O (space group C2/m), pressure: 4.5 GPa | r²SCAN | theoretical band gap: 0.90 eV
C$_{4}$H$_{10}$NO$_{5}$Re (space group Pca2$_{1}$), pressure: 2 GPa | TASK | theoretical band gap: 4.34 eV
MnHfF$_{6}$ (space group Fm$\bar{3}$m), FM configuration | r2SCAN0 | theoretical band gap: 7.18 eV
ordered WAl$_{0.5}$In$_{0.5}$S$_{4}$ (space group Cm) | HSE | theoretical band gap: 0.71 eV
Co2Pt2Cu3 (space group C2/m) | PBEsol+DMFT | theoretical band gap: 0.00 eV
PbCd$_{3}$SSe$_{3}$ (space group P3m1) | GGA-PBEsol | theoretical band gap: 1.02 eV
ordered GeS$_{0.4}$Se$_{0.2}$Te$_{0.4}$ (space group I4mm) | LAK | theoretical band gap: 0.62 eV
Bi$_{2}$O$_{2}$S (space group Pnnm), pressure: 4.5 GPa | RS-DDH | theoretical band gap: 1.33 eV
NaLa$_{2}$O$_{3}$H (space group Immm) | HSE | theoretical band gap: 3.65 eV
Sr2HfMoO6 (space group Fm-3m), on the lattice of Ba2HfMoO6 | GGA-PBEsol | theoretical band gap: 0.00 eV
Fe6Si (space group R-3m), no spin | PBEsol+SOC | theoretical band gap: 0.00 eV
C$_{18}$H$_{12}$N$_{4}$ (space group P$\bar{1}$), (001)-plane biaxial strain: +1.5% | HSE06+D3 | theoretical band gap: 2.40 eV
MnCdS$_{2}$ (space group P$\bar{4}$m2), at the lattice parameters of MnCoS$_{2}$ | HSE (remark: doubtful) | theoretical band gap: 0.39 eV [lab value: unstrained Mn0.5Cd0.5S (alloy): optical gap = 2.24 eV (powder, direct-gap plot, (αhν)^2, diffuse reflectance Tauc plot)]
CoIr2In3 (space group P-3m1) | PBEsol+SOC | theoretical band gap: 0.00 eV
MgIrRuFeC (space group Pmmm) | LDA (remark: not the ground state) | theoretical band gap: 0.00 eV
ordered In$_{0.5}$Ga$_{0.5}$P$_{0.25}$As$_{0.75}$ (space group F$\bar{4}$3m) | revTPSS (remark: doubtful: the gap is so narrow that the bands may be crossed or inverted) | theoretical band gap: 0.07 eV
C$_{7}$H$_{5}$Br$_{2}$NO$_{2}$ (space group P$\bar{1}$), +3% axial strain along [001] at fixed cross-section | LDA | theoretical band gap: 2.67 eV
C$_{2}$H$_{5}$F$_{6}$N$_{2}$Sb (space group P2$_{1}$/c) | PBE0 | theoretical band gap: 7.70 eV
Ti$_{4}$AuAl$_{3}$ (space group P4/mmm), at the lattice parameters of Ti$_{4}$AuIn$_{3}$ | HISS+SOC | theoretical band gap: 0.00 eV
CdI2-type NiO$_{2}$, +1.5% [0001] uniaxial strain | GGA-PBEsol | theoretical band gap: 0.97 eV
RbCrI3 (space group C2/m) | rev-vdW-DF2 (remark: doubtful: the gap is so narrow that the bands may be crossed or inverted) | theoretical band gap: 0.07 eV
ZrCd$_{2}$ (space group I4$_{1}$/amd), (001)-plane biaxial strain: -2.25% | mBEEF | theoretical band gap: 0.00 eV
BaSrRhH$_{5}$ (space group Imm2), -2.4% [100] uniaxial strain | HSE (remark: doubtful: the k-points may have missed a band edge, or a crossing of bands) | theoretical band gap: 1.03 eV
ordered Sn$_{0.4}$Ge$_{0.6}$Se$_{0.4}$Te$_{0.6}$ (space group Imm2), +3% [001] uniaxial strain | r²SCAN (remark: doubtful: the gap is so narrow that the bands may be crossed or inverted) | theoretical band gap: 0.08 eV